First-principles data

isotropic Eliashberg theory in PBEsol run on Ba2PdZn in Amm2 finished: Tc (isotropic Migdal–Eliashberg) = 0.0 K
r2SCAN's bands with HSE06's correction to the gap (with spin-orbit coupling) run on hexagonal CsNdO2 in P63/mmc (remark: 4f levels left out) finished: calculated band gap with SOC = 4.17 eV